{"formula": "CuRhCoHf", "sg": "#47", "xc": "r²SCAN", "net spin moment [Bohr magnetons per atom]": 0.21}
{"formula": "FeMn₃KO₈", "sg": "#8", "xc": "r2SCAN+U", "net spin moment [Bohr magnetons per atom]": 0.00}
{"formula": "GaAu₂Ti₃", "sg": "#123", "xc": "r²SCAN", "net spin moment [Bohr magnetons per atom]": 0.14}
{"formula": "Gd3AlS6", "sg": "Cmc21", "xc": "r²SCAN", "net spin moment [Bohr magnetons per atom]": 0.00}
{"formula": "Zr₂CrNa₂Se₆", "sg": "#12", "xc": "r²SCAN", "net spin moment [Bohr magnetons per atom]": 0.00}
{"formula": "SnFeSr₄O₈", "sg": "#123", "xc": "r2SCAN+U", "net spin moment [Bohr magnetons per atom]": 0.29}
{"formula": "ULuF₆", "sg": "#225", "xc": "r2SCAN+U", "net spin moment [Bohr magnetons per atom]": 0.38}
{"formula": "NbMnLi₃O₆", "sg": "#5", "xc": "r2SCAN+U", "net spin moment [Bohr magnetons per atom]": 0.27}
{"formula": "LiEuBS3", "sg": "Pnma", "xc": "r²SCAN", "net spin moment [Bohr magnetons per atom]": 1.17}
{"formula": "SnAu₄Mn", "sg": "#123", "xc": "r²SCAN", "net spin moment [Bohr magnetons per atom]": 0.00}
{"formula": "Ti₂CrLi₂S₆", "sg": "#12", "xc": "r²SCAN", "net spin moment [Bohr magnetons per atom]": 0.00}
{"formula": "Cr₂V₄Si₃C₃", "sg": "#15", "xc": "r²SCAN", "net spin moment [Bohr magnetons per atom]": 0.00}
{"formula": "K2Pu2HfTe6", "sg": "C2/m", "xc": "r2SCAN+rVV10", "net spin moment [Bohr magnetons per atom]": 0.00}
{"formula": "Tc₂Ce₂Ge₂C", "sg": "#12", "xc": "r²SCAN", "net spin moment [Bohr magnetons per atom]": 0.00}
{"formula": "RuBaNa₂F₈", "sg": "#10", "xc": "r²SCAN", "net spin moment [Bohr magnetons per atom]": 0.00}
{"formula": "C₄H₈Br₂CuN₂O₄", "sg": "#15", "xc": "r2SCAN+rVV10", "net spin moment [Bohr magnetons per atom]": 0.00}
{"formula": "MoMgCsF₆", "sg": "#74", "xc": "r2SCAN+U", "net spin moment [Bohr magnetons per atom]": 0.33}
{"formula": "starovaite (V₃Cu₅KO₁₃)", "xc": "r2SCAN+U", "net spin moment [Bohr magnetons per atom]": 0.00}
{"formula": "RbU(BO3)2", "sg": "R-3", "xc": "r2SCAN+U", "net spin moment [Bohr magnetons per atom]": 0.00}
{"formula": "Ba2MnThSe5", "sg": "Cmc21", "xc": "r2SCAN+rVV10", "net spin moment [Bohr magnetons per atom]": 0.00}
{"formula": "Na₂BaMnP₂O₈", "sg": "#164", "xc": "r2SCAN+U", "net spin moment [Bohr magnetons per atom]": 0.00}
{"formula": "Fe₈Cr", "sg": "#139", "xc": "r²SCAN", "net spin moment [Bohr magnetons per atom]": 1.97}
{"formula": "FeY", "sg": "#62", "xc": "r²SCAN", "net spin moment [Bohr magnetons per atom]": 0.00}
{"formula": "PaMn₂Tl₃Te₆", "sg": "#12", "xc": "r2SCAN+rVV10", "net spin moment [Bohr magnetons per atom]": 0.00}